Calculated properties

Task: estimate the optB86b-vdW result for cubic Y4AsN3 in Pm-3m (remark: doubtful: the cell and its end members may not have kept one structure).
Answer: mixing enthalpy with respect to Fm-3m YN and Fm-3m YAs 409.4 meV/atom